Calculated properties

Mg2AlTi9N12 in No. 160 by r2SCAN meta-GGA → density 4.83 g/cc, energy relative to competing phases 30 meV atom⁻¹, cohesive energy 6.22 eV per atom, density of states at the Fermi level 0.31 per eV per atom
Ga2OF4 (0001) in No. 165 by r2SCAN meta-GGA (remark: may be polar) → surface energy 2.77 J m-2
MnHf4S8 in No. 216 by r2SCAN+rVV10 → formation enthalpy -1.68 eV per atom
TcOs2Al3Ge2 (001) in No. 123 by r2SCAN meta-GGA → surface energy 1.62 J m-2
CdV4O11 in No. 12 by HSE06 hybrid DFT → calculated band-gap energy 3.04 eV
Cu3PO4 in P-3m1 by r2SCAN with independent particles and HSE06's gap, at 589 nm → birefringence at 589 nm (if below the direct band gap) 0.031, refractive index at 589 nm (for photon energies below the direct gap) 2.31
ZrTaC2 in No. 166, wavelength: 633, thickness: 10 by PBEsol, from the optical spectrum → intraband plasma frequency 6.06 eV
Ti4V4Fe15Si9 in No. 216 by r2SCAN meta-GGA → formation enthalpy -0.38 eV per atom